When Sc4Mg3S8 (space group C2/m, #12) is calculated with r²SCAN, the energy width ΔE of the hyperbolic window is 0.06 eV and the mean ε2 over 800–2500 nm (interband only, no Drude term) is 1.4. We ran r²SCAN on GaIn2Au5 (space group P1, #1) and found that its energy width ΔE of the hyperbolic window is 0.00 eV and its mean ε2 over 800–2500 nm (interband only, no Drude term) is 64. We ran r²SCAN on Al5CrSc (space group P4/mmm, #123) and found that its energy width ΔE of the hyperbolic window is 0.20 eV and its mean ε2 over 800–2500 nm (interband only, no Drude term) is 32. When SrInSnBi (space group Pmmm) is calculated with r2SCAN+rVV10, the energy width ΔE of the hyperbolic window is 0.00 eV and the mean ε2 over 800–2500 nm (interband only, no Drude term) is 47. When Al12Zn3Ge (space group P4/mmm, #123) is calculated with r²SCAN, the energy width ΔE of the hyperbolic window is 0.00 eV and the mean ε2 over 800–2500 nm (interband only, no Drude term) is 63. We ran r²SCAN on Sn2AuAs (space group R-3m, #166) and found that its energy width ΔE of the hyperbolic window is 0.00 eV and its mean ε2 over 800–2500 nm (interband only, no Drude term) is 70. When CuAl3 (space group Pnma) is calculated with r²SCAN, the energy width ΔE of the hyperbolic window is 0.00 eV and the mean ε2 over 800–2500 nm (interband only, no Drude term) is 79. When CuRh4Ge2 (space group R-3m, #166) is calculated with r²SCAN, the energy width ΔE of the hyperbolic window is 0.00 eV and the mean ε2 over 800–2500 nm (interband only, no Drude term) is 27. When SnAu2Rb2 (space group C2/c, #15) is calculated with r²SCAN, the energy width ΔE of the hyperbolic window is 0.00 eV and the mean ε2 over 800–2500 nm (interband only, no Drude term) is 24. When Zn5CuSc2 (space group Cmcm, #63) is calculated with r²SCAN, the energy width ΔE of the hyperbolic window is 0.00 eV and the mean ε2 over 800–2500 nm (interband only, no Drude term) is 52. When Ti8O2N3 (space group C2/m, #12) is calculated with r²SCAN, the energy width ΔE of the hyperbolic window is 0.00 eV and the mean ε2 over 800–2500 nm (interband only, no Drude term) is 40. When In5Sr5Si (space group P-6m2, #187) is calculated with r²SCAN, the energy width ΔE of the hyperbolic window is 0.00 eV and the mean ε2 over 800–2500 nm (interband only, no Drude term) is 29. We ran r²SCAN on Al6Zn2Ni (space group P-62m, #189) and found that its energy width ΔE of the hyperbolic window is 0.00 eV and its mean ε2 over 800–2500 nm (interband only, no Drude term) is 45. We ran r²SCAN on Zn8AuIr2 (space group Cmmm, #65) and found that its energy width ΔE of the hyperbolic window is 0.00 eV and its mean ε2 over 800–2500 nm (interband only, no Drude term) is 41. We ran r²SCAN on PdCa2Ge3 (space group P6/mmm, #191) and found that its energy width ΔE of the hyperbolic window is 0.00 eV and its mean ε2 over 800–2500 nm (interband only, no Drude term) is 14. We ran r²SCAN on AlNi9Mn2 (space group P4/mmm, #123) and found that its energy width ΔE of the hyperbolic window is 0.00 eV and its mean ε2 over 800–2500 nm (interband only, no Drude term) is 33. We ran r²SCAN on InNi9Mn2 (space group P4/mmm, #123) and found that its energy width ΔE of the hyperbolic window is 0.00 eV and its mean ε2 over 800–2500 nm (interband only, no Drude term) is 34. We ran r²SCAN on SnPt6Mn (space group P4/mmm, #123) and found that its energy width ΔE of the hyperbolic window is 0.00 eV and its mean ε2 over 800–2500 nm (interband only, no Drude term) is 32. When Zn3CuPd (space group Pnma, #62) is calculated with r²SCAN, the energy width ΔE of the hyperbolic window is 0.00 eV and the mean ε2 over 800–2500 nm (interband only, no Drude term) is 25. We ran r²SCAN on La2Ni5Ga3 (space group Ibam) and found that its energy width ΔE of the hyperbolic window is 0.00 eV and its mean ε2 over 800–2500 nm (interband only, no Drude term) is 46. We ran r²SCAN on Rh5W (space group Cmmm, #65) and found that its energy width ΔE of the hyperbolic window is 0.00 eV and its mean ε2 over 800–2500 nm (interband only, no Drude term) is 88. When YSc3Ni2 (space group C2/m) is calculated with r²SCAN, the energy width ΔE of the hyperbolic window is 0.00 eV and the mean ε2 over 800–2500 nm (interband only, no Drude term) is 37. We ran r²SCAN on AuAgPdBa (space group R3m, #160) and found that its energy width ΔE of the hyperbolic window is 0.00 eV and its mean ε2 over 800–2500 nm (interband only, no Drude term) is 16. We ran r²SCAN on GaPd3Mg3 (space group R-3m, #166) and found that its energy width ΔE of the hyperbolic window is 0.00 eV and its mean ε2 over 800–2500 nm (interband only, no Drude term) is 41.